Simulation summary

Task: estimate the a collision-limit estimate on ωB97M-V//PBE0-D3(BJ) result for the gas-phase reaction ScBr → Sc + Br (remark: not checked against measurements; spin-contaminated; a ground state's spin is unsure).
Answer: log10 of the upper limit to the high-pressure-limit rate constant (s⁻¹) at 200 °C -24.8, log10 of the upper limit to the high-pressure-limit rate constant (s⁻¹) at 300 °C -17.8 and log10 of the upper limit to the high-pressure-limit rate constant (s⁻¹) at 400 °C -12.9

Q: What does ωB97M-V//ωB97X-D3(BJ) give for gaseous Co(EtCp)⁻ (anion of: (ethylcyclopentadienyl)cobalt)?
A: The multiplicity of the most stable spin state is 4.